## Au2 Mg1 Mn1 (space group P4/mmm), (110) face, 9.1 Å thin film
r2SCAN results
work function: 4.26 eV

## Ba1 Ca1 Zn1, thin film exposing the (110) face, film thickness ~11 Å
HISS results
work function: 2.64 eV

## Ca1 Ir1 La2, thin film exposing the (11-20) face, ca. 8 Å thick, in the ordered crystal's own setting, outermost Ca sites occupied by Ba
r2SCAN results
work function: 2.58 eV

## MgScPt, (001) film, about 8 Å thick (on the ordered crystal's own axes)
BLYP results
work function: 3.11 eV

## C1 Hf1 Si1 Zr1, thin film exposing the (110) face, ca. 12 Å thick, in the ordered crystal's own setting, outermost Si sites occupied by Al
PBEsol results
work function: 4.57 eV

## Mo1 S4 Ta1 (space group Pc), nanosheet, layer number N = 1
r2SCAN+D3(BJ) results
work function: 6.12 eV

## Ag3 Cu1 (space group P4/nmm), (100) face, 4.3 Å thin film
HSE06 results
remark: doubtful
work function: 4.09 eV

## Ni1 S2, thin film exposing the (100) face, film thickness ~9 Å
PBEsol results
work function: 5.18 eV

## Al1 Co2 Zr2 (space group P4/mbm), (100) face, 10.3 Å thin film
SOGGA results
work function: 3.54 eV

## Mo1 Se4 Ti1 (space group Cm), nanosheet, 2 ML
vdW-DF3-opt2 results
work function: 5.88 eV

## Hf4MoPd3 (space group P4/mmm), (110) surface, 11.5 Å film
r2SCAN+SOC results
work function: 4.08 eV

## Ag1 Mg6 Pt2 (space group P-3m1), (10-10) face, 8.0 Å thin film
HSE06 results
work function: 3.83 eV